Computed values

alpha-quartz SiO2 in P3221, trigonal, pair made of Sn substituting for Si and Na at an interstitial site (Sn_Si–Na_i), charge 0, spin 1/2, about C1 symmetry, nucleus: Si with 4 O at 1.60 to 1.63 Å, 3.11 Å from the atom with the most spin by r2SCAN on HSE06 geometries (remark: the isotropic part lacks core polarization) -> isotropic ²⁹Si hyperfine coupling a 8.18 MHz, axial ²⁹Si hyperfine coupling b (A∥ = a + 2b) -0.50 MHz
diamond cubic Si, pair made of substitutional Au and Li at an interstitial site (Au_Si–Li_i), charge 0, spin 1, about C3v symmetry, nucleus: Si with 4 Si at 2.33 to 2.35 Å, 6.11 Å from the atom with the most spin, mean of 3 alike by r2SCAN on HSE06 geometries (remark: the ground state is unsure; the isotropic part lacks core polarization) -> isotropic ²⁹Si hyperfine coupling a -7.56 MHz, axial ²⁹Si hyperfine coupling b (A∥ = a + 2b) -1.68 MHz
3C-SiC, pair made of P substituting for Si and a C vacancy (PSi–VC), 3C polytype, charge +2, spin 1/2, about C3v symmetry, nucleus: Si with 4 C at 1.88 to 1.89 Å, 4.43 Å from the atom with the most spin, mean of 3 alike by r2SCAN on HSE06 geometries (remark: the isotropic part lacks core polarization) -> isotropic ²⁹Si hyperfine coupling a -5.84 MHz, axial ²⁹Si hyperfine coupling b (A∥ = a + 2b) -0.46 MHz
zinc-blende SiGe in F-43m, Ag on Si's site, an ordered alloy, charge +1, spin 1, about Cs symmetry, nucleus: Si with 4 Ge at 2.38 to 2.40 Å, 6.21 Å from the atom with the most spin, mean of 2 alike by PBEsol on HSE06 geometries (remark: the isotropic part lacks core polarization) -> isotropic ²⁹Si hyperfine coupling a -3.27 MHz, axial ²⁹Si hyperfine coupling b (A∥ = a + 2b) -1.82 MHz
beta-Si3N4 in P63/m, Hg on Si's site, charge 0, spin 1, about Cs symmetry, nucleus: Si with 4 N at 1.71 to 1.73 Å, 1.73 Å from the atom with the most spin by PBEsol on HSE06 geometries (remark: the isotropic part lacks core polarization) -> isotropic ²⁹Si hyperfine coupling a 9.82 MHz, axial ²⁹Si hyperfine coupling b (A∥ = a + 2b) 0.18 MHz
HfO2 in Pca21, orthorhombic, pair made of Mg substituting for Hf and Si substituting for Hf (MgHf–SiHf), charge -3, spin 1/2, about C1 symmetry, nucleus: Si with 3 O at 1.67 to 1.70 Å, part of the defect and with the most spin by DD-PBE0 on HSE06 geometries (remark: the electron may be partly the host's own; the isotropic part lacks core polarization) -> isotropic ²⁹Si hyperfine coupling a -1597 MHz, axial ²⁹Si hyperfine coupling b (A∥ = a + 2b) -59.8 MHz
HfSiO4 in I41/amd, tetragonal, pair made of Ti substituting for Hf and a Si vacancy (TiHf–VSi), charge -3, spin 1/2, about Cs symmetry, nucleus: Si with 4 O at 1.62 to 1.63 Å, 3.72 Å from the atom with the most spin by PBEsol on HSE06 geometries (remark: the isotropic part lacks core polarization) -> isotropic ²⁹Si hyperfine coupling a -29.3 MHz, axial ²⁹Si hyperfine coupling b (A∥ = a + 2b) -3.32 MHz
Si2N2O in Cmc21, vanadium (V, which isn't a vacancy) on Si's site, charge -2, spin 3/2, about C1 symmetry, nucleus: Si with 1 O at 1.64 Å and 3 N at 1.65 to 1.76 Å, 3.28 Å from the atom with the most spin by DD-PBE0 on HSE06 geometries (remark: the isotropic part lacks core polarization) -> isotropic ²⁹Si hyperfine coupling a -13.6 MHz, axial ²⁹Si hyperfine coupling b (A∥ = a + 2b) -0.69 MHz